SevenNet-0 (machine-learned potential) predicts that InGa₃Sb₂As₂ in Amm2 has a shear modulus (Hill average) of 17.68 GPa, a Young's modulus (Hill average) of 46.85 GPa, a Poisson's ratio (Hill average) of 0.325, a Vickers hardness (empirical estimate) of 2.670 GPa, a longitudinal speed of sound in a polycrystal of 3.598 km/s and a transverse speed of sound in a polycrystal of 1.833 km/s.
PET-MAD-S 1.6 (machine-learned potential) predicts that Cs₂Y₂MgCdSe₆ in Amm2 has a shear modulus (Hill average) of 16.01 GPa, a Young's modulus (Hill average) of 39.41 GPa, a Poisson's ratio (Hill average) of 0.231, a longitudinal speed of sound in a polycrystal of 3.163 km/s, a transverse speed of sound in a polycrystal of 1.871 km/s and an elastic Debye temperature of 194.6 K.
EAM (force field) gives Ta₂CoNi₃ in R3̄m a shear modulus (Hill average) of 71.05 GPa, a Young's modulus (Hill average) of 188.1 GPa, a highest zone-centre vibration of the computed cell of 419.1 cm⁻¹, a Poisson's ratio (Hill average) of 0.324, a longitudinal speed of sound in a polycrystal of 4.585 km/s and a transverse speed of sound in a polycrystal of 2.341 km/s.
GGA-PBEsol predicts that Sr₂PbSnO in P4/mmm has a shear modulus (Hill average) of 28.58 GPa, a Young's modulus (Hill average) of 72.52 GPa, a Poisson's ratio (Hill average) of 0.269, a longitudinal speed of sound in a polycrystal of 3.672 km/s, a transverse speed of sound in a polycrystal of 2.066 km/s and an elastic Debye temperature of 232.1 K.
PET-OMAD-S (machine-learned potential) gives Ti2NbIr9 in P-3m1 a shear modulus (Hill average) of 185.4 GPa, a Young's modulus (Hill average) of 459.8 GPa, a highest zone-centre vibration of the computed cell of 242.2 cm⁻¹, an energy of mixing from TiIr3 and NbIr3 in the Pm-3m structure of -6.347 meV/atom, a Poisson's ratio (Hill average) of 0.240 and a longitudinal speed of sound in a polycrystal of 5.392 km/s.
GGA-PBEsol gives SeO₂ in P2₁2₁2₁ a shear modulus (Hill average) of 20.34 GPa, a Young's modulus (Hill average) of 44.37 GPa, a Poisson's ratio (Hill average) of 0.091, a longitudinal speed of sound in a polycrystal of 3.273 km/s, a transverse speed of sound in a polycrystal of 2.196 km/s and an elastic Debye temperature of 292.4 K.
PET-MAD-S 1.6 (machine-learned potential) predicts that Sc₂InAl₂N₅ in R3̄m has a shear modulus (Hill average) of 151.6 GPa, a Young's modulus (Hill average) of 370.2 GPa, an elastic constant C11 of 438.8 GPa, an elastic constant C12 of 130.4 GPa, an elastic constant C13 of 89.43 GPa and an elastic constant C33 of 492.2 GPa.
PET-MAD-S 1.6 (machine-learned potential) gives NaAu₃TiS₄ in P4̄3m a shear modulus (Hill average) of 18.53 GPa, a Young's modulus (Hill average) of 49.93 GPa, an elastic constant C11 of 93.89 GPa, an elastic constant C12 of 34.99 GPa, an elastic constant C44 of 13.46 GPa and a Poisson's ratio (Hill average) of 0.348.
PET-OMAD-S (machine-learned potential) predicts that MgCdHgS₃ in P4̄m2 has a shear modulus (Hill average) of 15.95 GPa, a Young's modulus (Hill average) of 43.81 GPa, an elastic constant C11 of 85.09 GPa, an elastic constant C12 of 38.37 GPa, an elastic constant C13 of 51.83 GPa and an elastic constant C33 of 66.56 GPa.
PET-OMat-S (machine-learned potential) predicts that Sc₇InN₈ in Cmmm has a shear modulus (Hill average) of 136.8 GPa, a Young's modulus (Hill average) of 330.6 GPa, a Poisson's ratio (Hill average) of 0.208, a longitudinal speed of sound in a polycrystal of 8.796 km/s, a transverse speed of sound in a polycrystal of 5.339 km/s and an elastic Debye temperature of 773.5 K.
PET-OMAD-S (machine-learned potential) gives NiB in Pnma a shear modulus (Hill average) of 110.8 GPa, a Young's modulus (Hill average) of 292.5 GPa, an energy relative to the Cmcm structure of -7.18 meV/atom, a Poisson's ratio (Hill average) of 0.320, a longitudinal speed of sound in a polycrystal of 7.549 km/s and a transverse speed of sound in a polycrystal of 3.883 km/s.
PET-OMat-S (machine-learned potential) predicts that K2Na2Cd4Bi3As in I4mm has a shear modulus (Hill average) of 3.74 GPa, a Young's modulus (Hill average) of 10.49 GPa, a highest zone-centre vibration of the computed cell of 140.5 cm⁻¹, an energy of mixing from KNaCd2Bi2 and KNaCd2As2 in the P4mm structure of 16.62 meV/atom, a Poisson's ratio (Hill average) of 0.403 and a longitudinal speed of sound in a polycrystal of 2.039 km/s.